Computed values

Within HISS, In on Hf's site next to Lu on Hf's site in monoclinic HfO2 in P21/c (net spin 0 μB at charge 0 and 1 μB at charge -1) (remark: one charge is never the lowest (negative U); this method missed its lab check) is found to have a (0/−) acceptor level above the valence band of 2.17 eV and a (0/−) acceptor level below the conduction band of 4.40 eV.

Within DD-r²SCAN, substitutional As on the O site in m-ZrO$_2$ (O site type: 3 × Zr at mean 2.09 Å, spin polarization 1 μB at q = +6 and 0 μB at q = +5, metastable minimum used for q = +6) (remark: it has rearranged away from the named sites; one charge is never the lowest (negative U); an unsure charge correction; the host itself traps this carrier about as well) is found to have a (6+/5+) transition level above the valence band of 0.38 eV and a (6+/5+) transition level below the conduction band of 5.63 eV.

Vanadium (V, which isn't a vacancy) on Si's site in 4H-SiC in P63mc (in its lowest form at each charge) was studied in DD-r²SCAN (remark: not checked against measurements), where its (0/−) acceptor level above the valence band equals 2.07 eV, its pressure derivative of the (0/-1) level position above the valence-band maximum equals 16 meV/GPa and its pressure coefficient of the depth of the (0/-1) charge transition level below the conduction band edge equals -13 meV/GPa.